Computed values

RPBE on rescaled r2SCAN geometries gives a freestanding 2.98-nm-thick (001)-oriented thin film of TiSi2 (No. 70) (axes chosen so that a < b < c, 14-atomic-layer slab, ordered hydrogen overlayer on the upper surface, coverage 5.1 atoms nm⁻², 300 K, current in the [100] direction) (remark: not checked against measurements) a width-normalised ballistic conductance for a chemical potential shift of -0.2 eV of 24.0 G₀/nm, a width-normalised ballistic conductance for a chemical potential shift of -0.1 eV of 22.5 G₀/nm, a width-normalised ballistic conductance for a chemical potential shift of +0.1 eV of 19.8 G₀/nm and a width-normalised ballistic conductance for a chemical potential shift of +0.2 eV of 19.8 G₀/nm. PBEsol on rescaled r2SCAN geometries predicts that a free-standing 0.69 nm thick (100) film of NbAs (I41md) (4 atomic layers, with 2.4 F atoms/nm² adsorbed in an ordered layer on the top face, 300 K, current along [001]) (remark: not checked against measurements; a slightly lower magnetic state may exist) has a ballistic conductance per unit width of 1.87 G₀/nm, a conductance per unit cross-section in the ballistic limit of 0.210 ×10¹⁵ S/m², an area-normalized ballistic conductance relative to bulk of 9.48 and a relative conductivity σ/σ_bulk (constant-τ approximation, same τ for both) of 7.61. PBEsol + non-self-consistent spin-orbit coupling on rescaled r2SCAN geometries predicts that a freestanding 2.99-nm-thick (111)-oriented thin film of HfN (No. 225) (23 atomic layers, Hf-terminated on both sides, T = 300 K, transport along [10-1]) (remark: not checked against measurements; a slightly lower magnetic state may exist) has a ballistic conductance per unit width of 26.3 G₀/nm, a conductance per unit cross-section in the ballistic limit of 0.685 ×10¹⁵ S/m², an area-normalized ballistic conductance relative to bulk of 0.598 and a relative conductivity σ/σ_bulk (constant-τ approximation, same τ for both) of 0.323. r2SCAN predicts that a freestanding 3.11-nm-thick (111)-oriented thin film of Ir (No. 225) (14 layers of atoms, upper face decorated with ordered fluorine adatoms (7.8 nm⁻²), J ∥ [1-21], T = 300 K) (remark: not checked against measurements) has a width-normalised ballistic conductance for a chemical potential shift of -0.2 eV of 60.3 G₀/nm, a width-normalised ballistic conductance for a chemical potential shift of -0.1 eV of 60.6 G₀/nm, a width-normalised ballistic conductance for a chemical potential shift of +0.1 eV of 60.5 G₀/nm and a width-normalised ballistic conductance for a chemical potential shift of +0.2 eV of 60.4 G₀/nm.